Crystal  System  Functional  Remark  Result
Ce-substituted InGaZnO$_{4}$ (R3m, 11.1% of the Ga sublattice, 1.4×10²¹ cm⁻³)  gallium and zinc occupying different crystal layers, neutral dopant superlattice, r2SCAN cell parameters of the undoped host, SOC excluded  TASK on r²SCAN geometries  not checked against measurements; dopant states pin the Fermi level, so the carrier count is an estimate  shift on doping of the lowest level into which the conduction band edge splits (majority spin) 0.004 eV; spectral weight of the lowest level into which the conduction band edge splits (majority spin) 74 %; shift on doping of the second-lowest level into which the conduction band edge splits (majority spin) 0.725 eV; spectral weight of the second-lowest level into which the conduction band edge splits (majority spin) 18 %
Te-doped 4H-SiC (P6₃mc, 0.781% of Si sites substituted, 3.8×10²⁰ cm⁻³)  periodic neutral impurity centers of 3m symmetry, hexagonal site with a first shell of 4 C, pristine r2SCAN lattice vectors, non-SOC calculation  DFT (r2SCAN)  not checked against measurements; another form is close in energy, and other methods may prefer it  shift on doping of the lowest level into which the conduction band edge splits -0.020 eV; spectral weight of the lowest level into which the conduction band edge splits 66 %; shift on doping of the second-lowest level into which the conduction band edge splits 0.039 eV; spectral weight of the second-lowest level into which the conduction band edge splits 24 %
Te-doped 4H-SiC (P6₃mc, 3.0×10²¹ cm⁻³, 6.25% of Si sites substituted)  neutral dopant in a periodic supercell, quasi-cubic site with 4 C neighbors, undoped r2SCAN lattice parameters, C$_{s}$ site symmetry, without SOC  HSE06 on r²SCAN geometries  not checked against measurements; its carriers are neither clearly free nor bound; the conduction band edge is ill-defined  shift on doping of the lowest level into which the conduction band edge splits (majority spin) -1.995 eV; spectral weight of the lowest level into which the conduction band edge splits (majority spin) 14 %; shift on doping of the second-lowest level into which the conduction band edge splits (majority spin) -0.207 eV; spectral weight of the second-lowest level into which the conduction band edge splits (majority spin) 32 %; shift on doping of the third-lowest level into which the conduction band edge splits (majority spin) -0.082 eV; spectral weight of the third-lowest level into which the conduction band edge splits (majority spin) 17 %
3C-SiC (F-43m) with Sn on 6.25% of the C sites (3.0×10²¹ cm⁻³)  periodic array of neutral dopants, at the undoped r2SCAN lattice, no spin-orbit coupling  HSE06 on r²SCAN geometries  not checked against measurements; the conduction band edge is ill-defined  shift on doping of the lowest level into which the conduction band edge splits -0.685 eV; spectral weight of the lowest level into which the conduction band edge splits 29 %; shift on doping of the second-lowest level into which the conduction band edge splits 0.174 eV; spectral weight of the second-lowest level into which the conduction band edge splits 64 %
3C polytype of SiC (F-43m) in which tin substitutes for 1.56% of the carbon atoms (7.6×10²⁰ dopants per cm³)  neutral dopants arranged periodically, fixed undoped r2SCAN cell, without spin-orbit interaction  LAK on r²SCAN geometries  not checked against measurements  shift on doping of the lowest level into which the conduction band edge splits -0.220 eV; spectral weight of the lowest level into which the conduction band edge splits 32 %; shift on doping of the second-lowest level into which the conduction band edge splits 0.047 eV; spectral weight of the second-lowest level into which the conduction band edge splits 66 %
3C-SiC (F-43m) with N on 6.25% of the C sites (3.0×10²¹ cm⁻³)  periodic array of neutral dopants, at the undoped r2SCAN lattice, no spin-orbit coupling  DFT (r2SCAN)  not checked against measurements  shift on doping of the lowest level into which the conduction band edge splits -0.319 eV; spectral weight of the lowest level into which the conduction band edge splits 32 %; shift on doping of the second-lowest level into which the conduction band edge splits -0.008 eV; spectral weight of the second-lowest level into which the conduction band edge splits 67 %
Nb-substituted InGaZnO$_{4}$ (R3m, 11.1% of the In sublattice, 1.4×10²¹ cm⁻³)  non-SOC calculation, crystal with distinct Ga and Zn layers, ordered array of charge-neutral dopants, local symmetry C$_{s}$, undoped lattice constants from r2SCAN  LAK on r²SCAN geometries  not checked against measurements; another form is close in energy, and other methods may prefer it  shift on doping of the lowest level into which the conduction band edge splits (majority spin) 0.010 eV; spectral weight of the lowest level into which the conduction band edge splits (majority spin) 82 %; shift on doping of the second-lowest level into which the conduction band edge splits (majority spin) 0.378 eV; spectral weight of the second-lowest level into which the conduction band edge splits (majority spin) 16 %
Al-doped Ge (Fd-3m, 6.8×10²⁰ cm⁻³, 1.56 at.% substitutional Al)  periodic arrangement of neutral dopant atoms, undoped bulk r2SCAN cell dimensions, without spin-orbit coupling, E$_{CBM}$ evaluated at L  LAK on r²SCAN geometries  not checked against measurements  shift on doping of the lowest level into which the conduction band edge splits 0.035 eV; spectral weight of the lowest level into which the conduction band edge splits 84 %; shift on doping of the second-lowest level into which the conduction band edge splits 0.254 eV; spectral weight of the second-lowest level into which the conduction band edge splits 12 %
4H-SiC (P63mc) with Te on 1.56% of the Si sites (7.6×10²⁰ cm⁻³)  periodic array of neutral dopants, site beside 4 C (hexagonal), at the undoped r2SCAN lattice, site symmetry 3m, no spin-orbit coupling  LAK on r²SCAN geometries  not checked against measurements; another form is close in energy, and other methods may prefer it  shift on doping of the lowest level into which the conduction band edge splits -1.260 eV; spectral weight of the lowest level into which the conduction band edge splits 9 %; shift on doping of the second-lowest level into which the conduction band edge splits -0.042 eV; spectral weight of the second-lowest level into which the conduction band edge splits 65 %; shift on doping of the third-lowest level into which the conduction band edge splits 0.046 eV; spectral weight of the third-lowest level into which the conduction band edge splits 19 %
Te-doped 4H-SiC (P6₃mc, 1.0×10²¹ cm⁻³, 2.08% of Si sites substituted)  periodic neutral impurity centers of 3m symmetry, hexagonal site with a first shell of 4 C, pristine r2SCAN lattice vectors, non-SOC calculation  TASK on r²SCAN geometries  not checked against measurements; another form is close in energy, and other methods may prefer it; the conduction band edge is ill-defined  shift on doping of the lowest level into which the conduction band edge splits -1.290 eV; spectral weight of the lowest level into which the conduction band edge splits 11 %; shift on doping of the second-lowest level into which the conduction band edge splits -0.054 eV; spectral weight of the second-lowest level into which the conduction band edge splits 65 %; shift on doping of the third-lowest level into which the conduction band edge splits 0.071 eV; spectral weight of the third-lowest level into which the conduction band edge splits 18 %
In-doped 4H-SiC (P6₃mc, 3.0×10²¹ cm⁻³, 6.25% of C sites substituted)  periodic neutral impurity centers of 3m symmetry, hexagonal site with a first shell of 4 Si, pristine r2SCAN lattice vectors, non-SOC calculation  LAK on r²SCAN geometries  not checked against measurements; another form is close in energy, and other methods may prefer it; the conduction band edge is ill-defined  shift on doping of the lowest level into which the conduction band edge splits (majority spin) -2.978 eV; spectral weight of the lowest level into which the conduction band edge splits (majority spin) 11 %; shift on doping of the second-lowest level into which the conduction band edge splits (majority spin) -0.123 eV; spectral weight of the second-lowest level into which the conduction band edge splits (majority spin) 14 %; shift on doping of the third-lowest level into which the conduction band edge splits (majority spin) 0.105 eV; spectral weight of the third-lowest level into which the conduction band edge splits (majority spin) 38 %
Sb-doped β-Ga$_{2}$O$_{3}$ (C2/m, 2.5% of Ga sites substituted, 9.5×10²⁰ cm⁻³)  neutral dopant in a periodic supercell, site coordinated by 6 O, undoped r2SCAN lattice parameters, C$_{s}$ site symmetry, without SOC  DFT (r2SCAN)  not checked against measurements; the conduction band edge is ill-defined  shift on doping of the lowest level into which the conduction band edge splits -0.926 eV; spectral weight of the lowest level into which the conduction band edge splits 40 %; shift on doping of the second-lowest level into which the conduction band edge splits 0.429 eV; spectral weight of the second-lowest level into which the conduction band edge splits 59 %
GaAs (F-43m) with C on 3.12% of the As sites (6.9×10²⁰ cm⁻³)  periodic array of neutral dopants, at the undoped r2SCAN lattice, no spin-orbit coupling  LAK on r²SCAN geometries  not checked against measurements  shift on doping of the lowest level into which the conduction band edge splits -0.171 eV; spectral weight of the lowest level into which the conduction band edge splits 77 %; shift on doping of the second-lowest level into which the conduction band edge splits 0.243 eV; spectral weight of the second-lowest level into which the conduction band edge splits 19 %
As-doped Ge (Fd-3m, 3.4×10²⁰ cm⁻³, 0.781 at.% substitutional As)  periodic arrangement of neutral dopant atoms, undoped bulk r2SCAN cell dimensions, without spin-orbit coupling, E$_{CBM}$ evaluated at L  DFT (r2SCAN)  not checked against measurements  shift on doping of the lowest level into which the conduction band edge splits -0.255 eV; spectral weight of the lowest level into which the conduction band edge splits 11 %; shift on doping of the second-lowest level into which the conduction band edge splits -0.026 eV; spectral weight of the second-lowest level into which the conduction band edge splits 85 %
3C-SiC:Te (F-43m, [Te] = 1.8×10²¹ cm⁻³, 3.7% of C sites)  neutral dopants arranged periodically, fixed undoped r2SCAN cell, without spin-orbit interaction  LAK on r²SCAN geometries  not checked against measurements; its carriers just fill a band of the ordered array, and might be free in a random alloy  shift on doping of the lowest level into which the conduction band edge splits -0.491 eV; spectral weight of the lowest level into which the conduction band edge splits 89 %; shift on doping of the second-lowest level into which the conduction band edge splits 2.037 eV; spectral weight of the second-lowest level into which the conduction band edge splits 8 %
3C polytype of SiC (F-43m) in which tellurium substitutes for 0.926% of the carbon atoms (4.5×10²⁰ dopants per cm³)  neutral dopants arranged periodically, fixed undoped r2SCAN cell, without spin-orbit interaction  LAK on r²SCAN geometries  not checked against measurements  shift on doping of the lowest level into which the conduction band edge splits -0.403 eV; spectral weight of the lowest level into which the conduction band edge splits 30 %; shift on doping of the second-lowest level into which the conduction band edge splits 0.000 eV; spectral weight of the second-lowest level into which the conduction band edge splits 66 %
InP (F-43m) with O replacing 1.56% of the P atoms (3.1×10²⁰ cm⁻³)  periodically arranged neutral impurities, cell dimensions from r2SCAN+rVV10 for the undoped crystal, no spin-orbit interaction  LAK on r²SCAN geometries  not checked against measurements; the conduction band edge is ill-defined  shift on doping of the lowest level into which the conduction band edge splits -0.758 eV; spectral weight of the lowest level into which the conduction band edge splits 29 %; shift on doping of the second-lowest level into which the conduction band edge splits 0.201 eV; spectral weight of the second-lowest level into which the conduction band edge splits 67 %
GaN (P63mc) with Te on 6.25% of the N sites (2.7×10²¹ cm⁻³)  periodic array of neutral dopants, at the undoped r2SCAN lattice, no spin-orbit coupling  LAK on r²SCAN geometries  not checked against measurements; its carriers are neither clearly free nor bound; the conduction band edge is ill-defined  shift on doping of the lowest level into which the conduction band edge splits -0.831 eV; spectral weight of the lowest level into which the conduction band edge splits 50 %; shift on doping of the second-lowest level into which the conduction band edge splits 0.933 eV; spectral weight of the second-lowest level into which the conduction band edge splits 35 %
Si (Fd-3m) with N on 1.56% of the Si sites (7.7×10²⁰ cm⁻³)  periodic array of neutral dopants, at the undoped r2SCAN lattice, site symmetry 3m, no spin-orbit coupling  TASK on r²SCAN geometries  not checked against measurements; another form is close in energy, and other methods may prefer it; the conduction band edge is ill-defined  shift on doping of the lowest level into which the conduction band edge splits (minority spin) -0.142 eV; spectral weight of the lowest level into which the conduction band edge splits (minority spin) 48 %; shift on doping of the second-lowest level into which the conduction band edge splits (minority spin) 0.121 eV; spectral weight of the second-lowest level into which the conduction band edge splits (minority spin) 23 %; shift on doping of the third-lowest level into which the conduction band edge splits (minority spin) 0.331 eV; spectral weight of the third-lowest level into which the conduction band edge splits (minority spin) 24 %
Ge (Fd-3m) with P on 3.12% of the Ge sites (1.4×10²¹ cm⁻³)  periodic array of neutral dopants, at the undoped r2SCAN lattice, no spin-orbit coupling, conduction band edge taken at L  HSE06 on r²SCAN geometries  not checked against measurements  shift on doping of the lowest level into which the conduction band edge splits -0.372 eV; spectral weight of the lowest level into which the conduction band edge splits 23 %; shift on doping of the second-lowest level into which the conduction band edge splits -0.092 eV; spectral weight of the second-lowest level into which the conduction band edge splits 73 %